formula & space group & functional & calculated band-gap energy [eV] \\
\hline
Pb4MgSe3Te2 & R3m & DFT-r2SCAN & 0.74 \\